DFT results

orthorhombic Rb₂Se₃ [Cmc2₁, orthorhombic]
functional: r2SCAN+rVV10
elastic constant (C44): 8.9 GPa
elastic constant (C55): 12.8 GPa
elastic constant (C66): 11.7 GPa

orthorhombic Co₂HfYZn [Imm2, orthorhombic]
functional: DFT (r2SCAN)
elastic constant (C44): 24.7 GPa
elastic constant (C55): 53.6 GPa
elastic constant (C66): 55.7 GPa